First-principles data

asymmetric 35.4° grain boundary (1 -4 1)/(-11 -4 5) (Σ27) in CsCl-type RuAl / r²SCAN + Landauer transport (remark: this method missed its lab check on pure metals' clean boundaries; a form of nearly equal energy has another resistance) / Sharvin-corrected specific resistance: 1.66 fΩ m² / mean reflection coefficient for electrons arriving from the (1 -4 1) grain: 68.2 % / mean reflection coefficient for electrons arriving from the (-11 -4 5) grain: 69.4 % / conductance per area from the Landauer formula: 0.4156 ×10¹⁵ S/m²
am-InGaZnO4, O atom (bonded to 2 In and 1 Ga; 3.90 Å from the defect) at interstitial H (charge -1; as a hydroxyl; nearest metals Zn at 2.4 Å, Ga at 2.4 Å, Zn at 2.5 Å, In at 2.7 Å and In at 2.8 Å) / HSE06 on r²SCAN geometries (remark: such values missed their lab check; a learned potential made the glass; metals trap two of the electrons, and in HSE06 such forms are almost never as stable as charge +1) / ¹⁷O quadrupole coupling constant (C_Q): 4.06 MHz